DFT results

r²SCAN run on Co4ZnSe8 [F-43m] finished: distance between the nearest cobalt and selenium atoms = 2.35 Å, distance between the nearest zinc and selenium atoms = 2.40 Å
r²SCAN run on Pd3NiTi2HfAs4 [Pm] finished: distance between the nearest nickel and arsenic atoms = 2.36 Å, distance between the nearest palladium and arsenic atoms = 2.42 Å, distance between the nearest titanium and arsenic atoms = 2.60 Å, distance between the nearest hafnium and arsenic atoms = 2.62 Å
r²SCAN run on Mg8NiAu2 [C2/m] finished: distance between the nearest magnesium and nickel atoms = 2.59 Å, distance between the nearest magnesium and gold atoms = 2.74 Å
r²SCAN run on MnWB [C2/m] finished: nearest-neighbour spacing d(B–B) = 1.86 Å, distance between the nearest manganese and boron atoms = 2.17 Å, distance between the nearest tungsten and boron atoms = 2.30 Å
r²SCAN run on SnZnBa [P-6m2] finished: distance between the nearest zinc and tin atoms = 2.69 Å, distance between the nearest barium and zinc atoms = 3.69 Å
r²SCAN run on Ir3Co [R-3m] finished: distance between the nearest cobalt and iridium atoms = 2.59 Å, nearest-neighbour spacing d(Ir–Ir) = 2.69 Å
r²SCAN run on Rh4Cu3SrO12 [Im-3] finished: distance between the nearest copper and oxygen atoms = 1.86 Å, distance between the nearest rhodium and oxygen atoms = 2.01 Å, distance between the nearest strontium and oxygen atoms = 2.65 Å
r²SCAN run on SnVCo2 [Fm-3m] finished: distance between the nearest cobalt and tin atoms = 2.59 Å, distance between the nearest cobalt and vanadium atoms = 2.59 Å